DFT results

Within transition-state theory on ωB97M-V//r²SCAN+rVV10, the reaction Mo(cht)(CO)2* + H2 → Mo(cht)(CO)2(H2) (which leaves the surface) on amorphous HfO2 surface with 6.7 OH per nm², after dissociative adsorption Mo(cht)(CO)3 → Mo(cht)(CO)2* + CO (1.19 nm² cell, gas at 10 Pa) (remark: not checked against measurements; a higher saddle may lie on the way; one patch of a glass that a learned potential made; the precursor's own reaction is doubtful; the reference surface relaxed to a lower form; the surface rearranged as it relaxed) is found to have a log₁₀ of the net reaction rate per surface site (s⁻¹) at 150 °C, side reactions ignored of -5.3, a log₁₀ of the net reaction rate per surface site (s⁻¹) at 250 °C, side reactions ignored of -3.5, a log₁₀ of the net reaction rate per surface site (s⁻¹) at 350 °C, side reactions ignored of -2.3 and a log₁₀ of the net reaction rate per surface site (s⁻¹) at 450 °C, side reactions ignored of -1.5.

The reaction Mo(CO)6 → Mo(CO)5* + CO* at a full inhibitor layer of butyltrihydroxysilane (bound by Si(nBu)(OH)3 → SiC4H11O3* + ½ H2; 5.6 per nm²) on pristine TiN(100) (1.78 nm² cell, gas at 10 Pa) was studied in transition-state theory on optB88-vdW//r²SCAN+rVV10 (remark: not checked against measurements; a structure isn't fully relaxed; a surface atom is drawn up, over an unknown barrier; from a constrained structure, not a true saddle; its electronic state is in doubt; with estimated vibrations), where its log10 of the first-order rate constant for reaction of the adsorbed species, in s⁻¹, at 250 °C equals -84.1.

Within transition-state theory on optB88-vdW//r²SCAN+rVV10, the reaction Ru(EtCp)* + H2 → RuH(EtCp)* + H* (with that H on an atom that held the fragment) on Cu2O(100) with 5.6 bridging OH per nm² (a model of copper's native oxide), carrying the product of O-H* + Ru(EtCp)(dmpd) → O-Ru(EtCp)* + Hdmpd (1.43 nm² cell, gas at 10 Pa) (remark: not checked against measurements; the precursor's own reaction is doubtful) is found to have an Arrhenius activation energy of the reaction from the adsorbed state at 250 °C of 1.01 eV, a log10 of the first-order rate constant for reaction of the adsorbed species, in s⁻¹, at 250 °C of 1.1, a log10 kr (reverse reaction, kr in s⁻¹) at 250 °C of 4.8 and a log₁₀ of the forward reaction rate per surface site (s⁻¹) at 250 °C, back reaction ignored of -6.5.

Within transition-state theory on r²SCAN+rVV10 (no better than guessing on published processes), the initial uptake of tetrakis(dimethylamido)hafnium with no inhibitor on bare NiSi(010), in the setting Pnma, whose b is the shortest axis versus amorphous HfO2 with 6.7 OH per nm² (precursor at 10 Pa) (remark: this method missed its lab check on sticking probabilities; first steps on ideal surfaces, not a film's selectivity; one patch of a glass that a learned potential made; the slab has a lower form; this approach missed its lab check on selectivity; uptake on NiSi(010) may be too high) is found to have a log10 of the uptake rate on NiSi(010) over that on HfO2 at 150 °C of 0.0, a log10 of the uptake rate on NiSi(010) over that on HfO2 at 250 °C of 0.0 and a log10 of the uptake rate on NiSi(010) over that on HfO2 at 350 °C of 0.0.

Tricarbonyl(trimethylenemethane)ruthenium adsorbed on hydroxylated rutile SnO2(110) with terminal and bridging OH at 4.7 and 4.7 per nm² respectively (1.29 nm² cell) was studied in r²SCAN+rVV10 (remark: sensitive to the slab's thickness), where its change in the cell's dipole moment on adsorption (positive if its positive end points outward) equals -0.02 e Å, its ZPE correction to the adsorption energy equals 0.02 eV and its harmonic ΔS of adsorption at 250 °C and 1 bar equals -171 J/(mol K).

Within transition-state theory on r²SCAN+rVV10, the reaction C4H12NSi* → CH3* + C3H9NSi* at a full inhibitor layer of bis(dimethylamino)dimethylsilane (bound by SiMe2(NMe2)2 → SiC4H12N* + C2H6N*; 1.3 per nm²) on clean (001) surface of C54-type TiSi2 (1.57 nm² cell) (remark: this method missed its lab check on layers' densities and losses; the products may lie far above their lowest places; the slab has a lower form; with estimated vibrations) is found to have a log10 kr (reverse reaction, kr in s⁻¹) at 250 °C of 7.5.

Bis(ethylcyclopentadienyl)ruthenium adsorbed on a full inhibitor layer of butanethiol (bound by BuSH → C4H9S* + ½ H2; 5.0 per nm²), less one molecule per cell, on (2×1)-O/Mo(110) with 1/2 ML of O at 3-fold sites (1.82 nm² cell) was studied in transition-state theory on r²SCAN+rVV10 (remark: not checked against measurements; a better pose may have been missed; the reference layer relaxed to a lower form; with estimated vibrations), where its log10 of the first-order rate constant for molecular desorption in s⁻¹ at 150 °C equals 11.9.

Within optB88-vdW//r²SCAN+rVV10, the reaction Si(OH)(OtBu)3 → C12H27O4Si* + H* (by O-H scission, and then H2O leaves to the gas; Si(OH)(OtBu)3 = tris(tert-butoxy)(hydroxy)silane) at a full inhibitor layer of (dimethylamino)trimethylsilane (bound by SiMe3(NMe2) + H* → SiC3H9* + C2H7N; 2.8 per nm²) on amorphous SiO2 with 4.1 OH per nm² (1.45 nm² cell) (remark: not checked against measurements; a higher saddle may lie on the way; an unconfirmed saddle; one patch of a glass that a learned potential made; the slab has a lower form) is found to have a transition-state energy referenced to the reactants at infinite separation of 1.90 eV, an activation barrier from the adsorbed state of 2.94 eV and a shift of the transition-state energy by the inhibitor, inhibited less uninhibited surface, each at its best site of 2.44 eV.

Within r²SCAN+rVV10, the reaction AlCl3 → AlCl2* + Cl* at a full inhibitor layer of aniline (bound by aniline → C6H6N* + ½ H2; 5.4 per nm²), less one molecule per cell, on bare Cu(111) (1.48 nm² cell) (remark: not checked against measurements) is found to have a reaction energy from the separated reactants to the adsorbed products of -0.57 eV.

Within transition-state theory on rev-vdW-DF2//r²SCAN+rVV10, the reaction Mo(C6H6)2 → Mo(C6H6)* + C6H6* on bare cubic TaN(100), distorted (1.54 nm² cell, gas at 10 Pa) (remark: this method missed its lab check on sticking probabilities; a lower, reacted state exists; a structure isn't fully relaxed; from a constrained structure, not a true saddle; its electronic state is in doubt; the ideal slab's distortion is peculiar to this cell; with estimated vibrations) is found to have an Arrhenius activation energy of the reaction from the adsorbed state at 250 °C of 0.05 eV, a log10 of the first-order rate constant for reaction of the adsorbed species, in s⁻¹, at 250 °C of 11.4 and a log10 of the reaction probability at 250 °C of 0.0.

Bis(ethylcyclopentadienyl)ruthenium adsorbed on a full inhibitor layer of (3-aminopropyl)triethoxysilane (bound by APTES → SiC9H22NO3* + H*; 1.7 per nm²) on NH2/NH-terminated amorphous Si3N4 (4.3 NH2/nm², 4.3 NH/nm²) (1.16 nm² cell, gas at 10 Pa) was studied in transition-state theory on HSE06-D3(BJ)//r²SCAN+rVV10 (remark: not checked against measurements; one patch of a glass that a learned potential made; the reference layer relaxed to a lower form; the slab has a lower form; with estimated vibrations), where its common logarithm of the fraction of sites occupied by the intact molecule at equilibrium at 250 °C, disregarding reactions equals -6.5.

Within transition-state theory on optB88-vdW//r²SCAN+rVV10, MoF6 adsorbed on pristine NiAl(110) (0.92 nm² cell) (remark: not checked against measurements; the adsorbed molecule has a nearly broken bond) is found to have an Arrhenius activation energy of molecular desorption at 250 °C of 2.76 eV, a log10 of the first-order rate constant for molecular desorption in s⁻¹ at 150 °C of -15.8, a log10 of the first-order rate constant for molecular desorption in s⁻¹ at 250 °C of -9.5, a log10 of the first-order rate constant for molecular desorption in s⁻¹ at 350 °C of -5.3 and a log10 of the first-order rate constant for molecular desorption in s⁻¹ at 450 °C of -2.2.

The reaction [C6H5FN]* + Ru(tmm)(CO)3 → [C6H5FN]Ru(tmm)(CO)2* + CO (Ru(tmm)(CO)3 = tricarbonyl(trimethylenemethane)ruthenium) at a full inhibitor layer of FC6H4NH2 (bound by FC6H4NH2 → C6H5NF* + ½ H2; 2.5 per nm²), less one molecule per cell, on clean (0001) facet of Ru (1.57 nm² cell, gas at 10 Pa) was studied in transition-state theory on optB88-vdW//r²SCAN+rVV10 (remark: not checked against measurements; from a constrained structure, not a true saddle; with estimated vibrations), where its log₁₀ of the net reaction rate per surface site (s⁻¹) at 150 °C, side reactions ignored equals -9.1, its log₁₀ of the net reaction rate per surface site (s⁻¹) at 250 °C, side reactions ignored equals -7.6 and its log₁₀ of the net reaction rate per surface site (s⁻¹) at 350 °C, side reactions ignored equals -6.6.

The reaction Si(OH)(OtBu)3 → Si(OH)(OtBu)2* + OtBu* (Si(OH)(OtBu)3 = tris(tert-butoxy)(hydroxy)silane) at a full inhibitor layer of (dimethylamino)trimethylsilane (bound by SiMe3(NMe2) → SiC5H14N* + ½ H2; 2.0 per nm²) on clean (110) facet of W (1.48 nm² cell) was studied in r²SCAN+rVV10 (remark: not checked against measurements; from a constrained structure, not a true saddle; the inhibitors move aside, over an unknown barrier), where its transition-state energy referenced to the reactants at infinite separation equals 5.75 eV, its activation barrier from the adsorbed state equals 6.61 eV and its shift of the transition-state energy by the inhibitor, inhibited less uninhibited surface, each at its best site equals 7.62 eV.

The reaction Si-H* + Si3H8 → Si-SiH2(SiH3)* + SiH4 on Si(110), with one H on each top Si atom (1.25 nm² cell) was studied in r²SCAN+rVV10, where its d(Si–Si) of the newly formed bond in the product equals 2.37 Å.

Within transition-state theory on optB88-vdW//r²SCAN+rVV10, MoCl5 adsorbed on a full inhibitor layer of (dimethylamino)trimethylsilane (bound by SiMe3(NMe2) → SiC5H14N* + H*; 2.7 per nm²) on CoSi2(111) terminating in a Si-Co-Si sandwich layer, without adsorbates (1.10 nm² cell) (remark: not checked against measurements; the adsorbed precursor is ionized, so this holds only at about one per cell; with estimated vibrations) is found to have an Arrhenius activation energy of molecular desorption at 400 °C of 1.13 eV, a log10 of the first-order rate constant for molecular desorption in s⁻¹ at 250 °C of 5.9, a log10 of the first-order rate constant for molecular desorption in s⁻¹ at 400 °C of 8.4 and a log10 of the first-order rate constant for molecular desorption in s⁻¹ at 550 °C of 9.9.